[r2SCAN+rVV10] Hg2GeTe2Se2 (C2): heat of formation = -0.2 eV atom⁻¹
[DFT-r2SCAN] Ni12ZnSb3 (P4/mmm, #123) (remark: the magnetic order is undecided): highest magnetic moment on any atom = 0.49 Bohr magnetons, spontaneous magnetization = 0.06 T, unsigned degree of spin polarisation at EF = 27 %, energy of the lowest non-ferromagnetic order relative to the ferromagnetic state = 1 meV per magnetic atom
[DFT-r2SCAN] YBe2 (Fd-3m, #227): bulk modulus B0 = 75 GPa
[HSE06+D3] B17AsN18 (P3m1, #156): computed band gap including spin-orbit coupling = 4.59 eV, volumetric mass density = 2.29 g/cm^3, E_hull (compound itself excluded from the hull) = 91 meV/atom
[DFT-r2SCAN] CaScMg7Sn (P4/nmm): volume = 25 Å³/atom
[DFT-r2SCAN] CuAgAl (P2/m): volumetric mass density = 7.56 g/cm^3, E_hull (compound itself excluded from the hull) = 61 meV/atom, E_coh = 3.55 eV atom⁻¹, DOS at EF = 0.22 per eV per atom
[DFT-r2SCAN] K3NdV2O8 (P21/m, #11) (remark: 4f levels left out): computed Eg^dir = 4.07 eV
[DFT-HSE06] tin(II) tetraborate (SnB4O7) (P-1, #2): computed Eg^dir = 4.37 eV
[DFT-PBEsol] RuSi (Pnma): bulk modulus B0 = 242 GPa
[DFT-PBEsol] MgTeO3 (Pnma): bulk modulus B0 = 97 GPa
[DFT-r2SCAN] Zr3SnO (Cmcm, #63): bulk modulus B0 = 145 GPa
[DFT-r2SCAN] Ru2HfSi (Fm-3m, #225): bulk modulus B0 = 247 GPa